r2SCAN gives Ti4NiN2 (space group #63) an elastic constant (C11) of 405 GPa, an elastic constant (C12) of 151 GPa, an elastic constant (C13) of 113 GPa, an elastic constant (C22) of 371 GPa, an elastic constant (C23) of 131 GPa and an elastic constant (C33) of 391 GPa.
r2SCAN predicts that MnFeNiAl (space group #216) has an elastic constant (C11) of 242 GPa, an elastic constant (C12) of 131 GPa and an elastic constant (C44) of 142 GPa.
r2SCAN predicts that Ca4Pd3Si (space group Pmm2) has an elastic constant (C11) of 55.6 GPa, an elastic constant (C12) of 42.1 GPa, an elastic constant (C13) of 35.3 GPa, an elastic constant (C22) of 77.9 GPa, an elastic constant (C23) of 37.7 GPa and an elastic constant (C33) of 72.1 GPa.
r2SCAN gives Hf3CuAl3Ge2 (space group P-62m) an elastic constant (C11) of 218 GPa, an elastic constant (C12) of 102 GPa, an elastic constant (C13) of 88.9 GPa, an elastic constant (C33) of 225 GPa and an elastic constant (C44) of 98.9 GPa.
r2SCAN+rVV10 gives BaBS3 (space group #1) an elastic constant (C24) of 1.2 GPa, an elastic constant (C25) of 0.7 GPa, an elastic constant (C26) of -8.1 GPa, an elastic constant (C34) of -0.4 GPa, an elastic constant (C35) of -5.5 GPa and an elastic constant (C36) of -1.0 GPa.
r2SCAN predicts that Li2ZnSnS4 (space group Pc) has an elastic constant (C44) of 21.2 GPa, an elastic constant (C55) of 19.4 GPa, an elastic constant (C66) of 16.3 GPa, an elastic constant (C15) of -0.3 GPa, an elastic constant (C25) of -0.1 GPa and an elastic constant (C35) of 0.4 GPa.
r2SCAN gives BiAlO3 (space group #160) an elastic constant (C11) of 306 GPa, an elastic constant (C12) of 89.9 GPa, an elastic constant (C13) of 31.9 GPa, an elastic constant (C33) of 275 GPa, an elastic constant (C44) of 40.8 GPa and an elastic constant (C14) of -38.9 GPa.
r2SCAN+U+rVV10 gives Na2Co2(C2O4)3·2H2O (space group #14) an elastic constant (C44) of 9.3 GPa, an elastic constant (C55) of 11.9 GPa, an elastic constant (C66) of 16.1 GPa, an elastic constant (C15) of 8.6 GPa, an elastic constant (C25) of 6.9 GPa and an elastic constant (C35) of 4.6 GPa.
r2SCAN predicts that Yb2IrGe2 (space group #12) has an elastic constant (C44) of 49.7 GPa, an elastic constant (C55) of 51.1 GPa, an elastic constant (C66) of 42.4 GPa, an elastic constant (C15) of -4.4 GPa, an elastic constant (C25) of 5.9 GPa and an elastic constant (C35) of 8.3 GPa.
r2SCAN predicts that YCu12 (space group #139) has an elastic constant (C11) of 240 GPa, an elastic constant (C12) of 77.0 GPa, an elastic constant (C13) of 99.2 GPa, an elastic constant (C33) of 220 GPa, an elastic constant (C44) of 42.6 GPa and an elastic constant (C66) of 34.2 GPa.
r2SCAN predicts that LaYIrGe2 (space group #12) has an elastic constant (C46) of -4.5 GPa.
r2SCAN gives Y2CoCu (space group #11) an elastic constant (C46) of 1.5 GPa.